formula	symmetry	observed	functional	result
PdBeCuS3	#105	-	r²SCAN	crystal density 4.54 g/cm³; decomposition energy (negative if stable) 43 meV atom⁻¹; cohesive energy per atom 4.06 eV atom⁻¹; density of states at the Fermi energy 0.35 per eV per atom
cobalt metal	#194	Co (hcp, P63/mmc): cohesive energy 4.39 eV per atom; Co (α): density 8.9 g/cm³ (293 K)	r²SCAN	crystal density 9.15 g/cm³; decomposition energy (negative if stable) 28 meV atom⁻¹; cohesive energy per atom 4.70 eV atom⁻¹; density of states at the Fermi energy 0.78 per eV per atom
NiMnAl2O6	R3	-	r²SCAN+U	crystal density 4.87 g/cm³
AlAuK2As2	#51	-	r²SCAN	crystal density 4.53 g/cm³; decomposition energy (negative if stable) 119 meV atom⁻¹; cohesive energy per atom 2.94 eV atom⁻¹; density of states at the Fermi energy 0.05 per eV per atom
Hf2LaCsS6	#12	-	r²SCAN	crystal density 4.10 g/cm³; cohesive energy per atom 5.48 eV atom⁻¹
Li2MnTeSe	I212121	-	r²SCAN	crystal density 3.89 g/cm³; decomposition energy (negative if stable) 46 meV atom⁻¹; cohesive energy per atom 3.28 eV atom⁻¹
Fe3Li5O8	#22	-	r²SCAN+U	crystal density 3.94 g/cm³; decomposition energy (negative if stable) 13 meV atom⁻¹
NiBa2SbO6	#166	-	r²SCAN+U	crystal density 6.50 g/cm³; decomposition energy (negative if stable) -4 meV atom⁻¹
BaRu2Ge2	P6222	-	r²SCAN	crystal density 7.45 g/cm³; decomposition energy (negative if stable) 15 meV atom⁻¹; cohesive energy per atom 5.00 eV atom⁻¹; density of states at the Fermi energy 0.20 per eV per atom
EuSe3	#113	-	r²SCAN+rVV10	crystal density 6.58 g/cm³; cohesive energy per atom 3.76 eV atom⁻¹; density of states at the Fermi energy 0.22 per eV per atom
iron monoxide	#12	FeO (wuestite, Fm-3m): density 6 g/cm³	r²SCANh	crystal density 5.21 g/cm³
HgSeS2	#5	-	r²SCAN+rVV10	crystal density 5.89 g/cm³; decomposition energy (negative if stable) 58 meV atom⁻¹; cohesive energy per atom 2.45 eV atom⁻¹
Al8Cu4Ca	#139	-	r²SCAN	crystal density 4.32 g/cm³; cohesive energy per atom 3.86 eV atom⁻¹; density of states at the Fermi energy 0.20 per eV per atom
dicalcium ferrite	#46	Ca2Fe2O5 (Pnma): density 4.01 g/cm³	r²SCAN+U	crystal density 4.04 g/cm³; decomposition energy (negative if stable) -33 meV atom⁻¹
BeSiP2	I-42d	-	GGA-PBE	crystal density 2.44 g/cm³; decomposition energy (negative if stable) -134 meV atom⁻¹; cohesive energy per atom 4.21 eV atom⁻¹
InAsS4	#82	-	r²SCAN	crystal density 3.33 g/cm³; decomposition energy (negative if stable) 75 meV atom⁻¹; cohesive energy per atom 3.16 eV atom⁻¹